Computed values

compound & case & method & remark & s-orbital spin population in the atom's PAW sphere [electrons] & p-orbital spin population in the atom's PAW sphere [electrons] & on-site d spin population (PAW sphere) [electrons] \\
\hline
low-density a-InGaZnO$_4$ (ρ = 4.75 g/cm³) & Ga atom (neighbours O at 1.82, 1.83 and 1.88 Å; nearest metal In at 3.12 Å; 1.8 Å from the defect) with the most spin in its sphere at an O vacancy holding one H (charge 0; as H on metal; the missing O was bonded to 2 In and 1 Ga; nearest metals Ga at 1.8 Å, In at 2.2 Å, In at 2.4 Å, Ga at 3.3 Å and Zn at 3.3 Å) & LAK on r2SCAN geometries & a learned potential made the glass; it may ionize in a larger cell; this form is never the stable one in HSE06 & 0.115 & 0.082 & 0.003 \\